Calculated properties

B3LYP predicts that BeMg3S4 [#121] has a calculated electronic band gap of 5.10 eV.
DFT-r2SCAN predicts that RbBrI6 [#166] (on the lattice of KBrI6) has an electron band mass of 0.23 m₀.
DFT-PBEsol predicts that Ca4Pd3Zn [#25] has a V/N of 23.4 Å^3/atom.
SevenNet-0 (machine-learned potential) predicts that SrAu3Sn [#129] (remark: without LO-TO splitting) has a highest-frequency Γ mode without LO–TO splitting of 188 cm-1.
DFT (LDA) gives C4H8N2O2Se [#2] (+3% uniaxial strain along [010], other dimensions held) (remark: doubtful) an electron band mass of 3.66 m₀.
MACE-MPA-0+D3(BJ) (machine-learned potential) predicts that MgZn4O5 [#71] has a G_VRH of 77.83 GPa, a Young's modulus (Voigt–Reuss–Hill average) of 204.9 GPa, a ν_VRH of 0.316, a longitudinal sound speed in the polycrystalline material of 6.852 km s⁻¹, a speed of sound (shear waves, polycrystal) of 3.551 km s⁻¹ and a Debye temperature from elastic wave velocities of 552.2 K.
DFT-HSE06 predicts that Cd2Zn5S7 [R3m] has a calculated direct band gap of 2.576 eV.
MACE-MPA-0 (machine-learned potential) gives Zr4Co4AlIn [#12] a V/N of 16.7 Å^3/atom.